Computed values

Sn2Pb2S2TeSe (Pm) was studied in r2SCAN+rVV10, where its avg. NN distance at the Pb site (3 neighbors) equals 2.954 Å.